Simulation summary

With HSE06, we obtain for hexagonal MnNi₅ [P6̄2m] (-1.5% biaxial strain in the (0001) plane) a magnetic moment per atom of 1.31 μB per atom.
With PBEsol+DMFT, we obtain for NbW3Co8 [P-4m2] a maximum dynamically screened moment of a d shell in the paramagnetic state of 0.355 μ_B, a max. d-shell μ_inst of 1.744 μ_B and a quasiparticle mass enhancement of 1.437.
With r2SCAN, we obtain for Ni3Sb4 [C2/m] (at 2.5 GPa) a DOS within ~0.2 eV of E_F of 0.458 states/eV per atom.
With MACE-MPA-0 (machine-learned potential), we obtain for rhombohedral Hf₂GaN [R3̄m] (remark: without LO-TO splitting) an ω_max(Γ) of 320 cm⁻¹.
Calculations on trigonal Ta₂TiSiC₄ [P3m1] (P3m1 order with 20% unlike pairs) with v2-sregTM yield a calculated bandgap of 0.00 eV.
With OFR2, we obtain for tetragonal UPt₂In [I4/mmm] (+1% biaxial strain in the (001) plane) a magnetic moment per atom of 0.00 μB per atom.
Calculations on rhombohedral Al₄P₃As [R3m] with PBEsol yield a frequency of the lowest Γ-point optical mode (negative values denote imaginary frequencies) of 67.38 cm⁻¹, a direction-averaged optical dielectric constant of 8.579, a static refractive index n(0) averaged over directions of 2.929 and an extraordinary minus ordinary refractive index of 0.001.
Calculations on monoclinic Ca₃Cu₃Ga₆Sn₂Si [C2] (at 9 GPa) with PBEsol yield a DOS within ~0.4 eV of E_F of 0.211 states/eV per atom.
With r2SCAN, we obtain for monoclinic Mn₆ZnSn [Pm] (at 8 GPa) a calculated bandgap of 0.00 eV.
With PET-OMat-S (machine-learned potential), we obtain for cubic Mg₃Cu₃Sb₄ [P4̄3m] a formation energy of 0.00 eV per atom.
With EAM (force field), we obtain for monoclinic FePtPdNi [P2/m] a shear modulus (VRH average) of 53.90 GPa, an E_Hill of 147.9 GPa, an isotropic Poisson ratio (VRH) of 0.372, a polycrystalline P-wave velocity of 4.433 km/s, a v_t (polycrystal) of 2.000 km/s and an elastic Debye temperature θ_D of 286.9 K.
Calculations on orthorhombic Lu₅BiSe₄ [Immm] (on the lattice of Sc5BiSe4) with r2SCAN yield a DOS within ~0.2 eV of E_F of 0.380 states/eV per atom, a shear modulus (VRH average) of 45.30 GPa, an E_Hill of 120.2 GPa, an isotropic Poisson ratio (VRH) of 0.327, a polycrystalline P-wave velocity of 4.061 km/s and a v_t (polycrystal) of 2.058 km/s.